MgHgSeTe [R3m] was studied in DFT-PBEsol (remark: doubtful: the gap is so narrow that the bands may be inverted), where its electron effective mass equals 0.04 m_0.